Computed values

The recoil ejection of OH from the surface of OH-bearing amorphous Al2O3, rearranged (recoil group: whole OH, direction: outward normal, surface attachment: 1 O-Al bond, depth of group's O below highest atom: 0.41 Å, cell: 1.11 nm², temperature: 0 K) was studied in r2SCAN (remark: a learned potential made the glass), where its length of its O-Al bond to the surface (before the kick) equals 1.74 Å, its O-H bond length within the group (before the kick) equals 0.97 Å, its total Bader charge of the group (before the kick) equals -0.79 e, its Bader charge of the kicked O (before the kick) equals -1.44 e and its mean Bader charge of the Al bonded to it (before the kick) equals 2.47 e.